According to HSE06, Ga₇P₅As₂ in No. 160 (at the lattice parameters of In₇P₅As₂) has a calculated lowest direct band-gap energy E_dir of 0.175 eV.